DFT results

VNb₂C₂ (space group No. 127) | r2SCAN-L | electronic density of states near the Fermi level (within about 0.4 eV): 0.478 states/eV per atom | formation energy referenced to the P4/mbm phases of Nb₃C₂ and V₃C₂: -60.20 meV per atom
NbTi₂CN₂ (space group No. 107), neutral nitrogen vacancy (next to 4 Nb and 2 Ti), 54-atom cell | r2SCAN+rVV10 | electronic density of states near the Fermi level (within about 0.4 eV): 0.346 states/eV per atom